DFT results

SevenNet-0+D3(BJ) (machine-learned potential) predicts that monoclinic S2Se4Sn3 in C2/m has a G_Hill of 15.06 GPa, an E_VRH of 39.41 GPa and a Poisson's ratio νH in the Hill approximation of 0.308.

PBEsol gives the neutral point defect Vac(Ga) (2-fold site) in hexagonal BaCo2Ga9 in P6/mmm (24-atom simulation cell, with respect to the elemental phases) a formation enthalpy of 1.8 eV.

r2SCAN+D3(BJ) gives Ca3CuIn3Si2 in P-62m a D(E) averaged from about 0.2 eV below to about 0.2 eV above EF of 0.217 states/eV per atom.

PET-MAD-S 1.6 (machine-learned potential) predicts that tetragonal As3Ba8H4Sb in I4mm has a G_Hill of 18.78 GPa, an E_VRH of 47.60 GPa, an ω_max(Γ) of the simulation cell of 948.9 cm^-1, a mixing energy relative to Ba2SbH and Ba2AsH in the P4/nmm structure of 5.808 meV/atom, a Poisson's ratio νH in the Hill approximation of 0.268 and a speed of sound (longitudinal, polycrystalline) of 3.418 km s⁻¹.

AM05 gives the neutral point defect Ge(i) in tetragonal Ge4TaZr5 in P4/m (30-atom simulation cell, with respect to the elemental phases) (remark: doubtful: it includes the strain energy of another functional's geometry) a formation enthalpy of -0.2 eV.

AM05 predicts that the neutral point defect As(Ni) in rhombohedral AsMg2Ni3 in R-3m (supercell of 24 atoms) has a D(E) averaged from about 0.4 eV below to about 0.4 eV above EF of 0.469 states/eV per atom.

r2SCAN gives a sheet of MoVSe2Te2 in Pm (1 layer) a net magnetic moment μ of 0.2 μB/atom.

r2SCAN gives triclinic AgAs3SiSn in P1 a bulk modulus B of 63 GPa.

r2SCAN gives the neutral point defect Vac(Mn) (site 1 of 2) in orthorhombic Cs2Mn3Se4 in Ibam (supercell of 36 atoms) (remark: not the ground state) an average nearest-neighbor outward relaxation at the defect site of 0.185 Å and a max. displacement of host atoms of 0.247 Å.

PBEsol predicts that rhombohedral ordered TiW0.5Mo0.5C2 in R3m has a formation enthalpy of -0.5 eV atom⁻¹.

LDA gives orthorhombic GeSiTi in Fdd2 a D(E) averaged from about 0.4 eV below to about 0.4 eV above EF of 0.381 states/eV per atom.

r2SCAN predicts that the point defect Sb(Te) in monoclinic AuCuSe3Te in P21/m (site fraction 1/4) has a unit-cell parameter a of 4.613 Å, a length of lattice vector b of 7.668 Å, a length of lattice vector c of 8.306 Å, an average distance from the impurity site to the 3 nearest atoms of 2.648 Å and an atomic volume change ΔΩ/Ω0 of -0.786 %.

HSE06 predicts that orthorhombic Nb5PtRu6 in Immm has a theoretical VBM–CBM gap of 0.0 eV.

r2SCAN+SOC predicts that the point defect Re(Mo) in monoclinic MoSb4V in Cm (site fraction 1/6) (remark: doubtful: it includes the strain energy of another functional's geometry) has a substitution energy E_sub of 1.1 eV.

HSE06 predicts that AgPd5InSb in I4mm has a theoretical VBM–CBM gap of 0.0 eV.

r2SCAN predicts that tetragonal AlNb5W4 in P4/mmm has a theoretical VBM–CBM gap of 0.0 eV.